Calculated properties

crystal	symmetry	system	method	result
monoclinic K<sub>2</sub>Hf<sub>2</sub>S<sub>5</sub>	C2/m, #12	-	HSE	calculated energy gap 1.93 eV
orthorhombic BaNd<sub>2</sub>NiO<sub>5</sub>	Immm, #71	-	r2SCAN+U	density 7.00 g/cm³; formation energy with respect to competing phases -9 meV per atom
SrV2O6	Pnma	-	HSE06, on the structure from r2SCAN+U	HSE06 electronic dielectric constant 4.04
orthorhombic PtAg<sub>2</sub>	Immm, #71	-	r²SCAN	cell volume per atom 16.5 Å³ per atom
rhombohedral CuGeAsS	R3m, #160	temperature: 300	Boltzmann equation in the hybrid HSE06	average lattice thermal conductivity at 300 K from the Boltzmann transport equation (HSE06) 11.78 W/(m K); κ<sub>L</sub> along the lowest-κ direction at 300 K (HSE06, BTE) 9.37 W/(m K); ratio of largest to smallest principal lattice thermal conductivity at 300 K from the phonon Boltzmann equation at the HSE06 level 1.39; mean ratio of phonon linewidth to phonon frequency at 300 K from the Boltzmann equation with HSE06 force constants 1.42 %; relative weight of the Wigner coherence term in κ<sub>lat</sub> at 300 K (BTE with the HSE06 hybrid functional) 0.75 %
CaNi3	R-3m	-	r2SCAN+rVV10	principal plasma energy ratio ħω_p,mid/ħω_p,max 1; total solar absorptance of a smooth, flat surface 38 %; visible light transmission (VLT) at 10 nm film thickness 26 %; Q<sub>LSP</sub> (−ε′/ε″) at 633 nm 0.32; R at 633 nm 60 %; polarization contrast in reflectance at 633 nm 6 points
rhombohedral Bi<sub>8</sub>S<sub>3</sub>	R-3m, #166	-	r2SCAN+D4	G-modulus 17 GPa; elastic modulus 45 GPa
hexagonal Sc<sub>4</sub>SbS<sub>3</sub>	P6<sub>3</sub>/mmc, #194	-	r²SCAN	density 4.26 g/cm³; formation energy with respect to competing phases 38 meV per atom; cohesive energy E<sub>c</sub> 5.26 eV/atom; DOS at E<sub>F</sub> 0.55 per eV per atom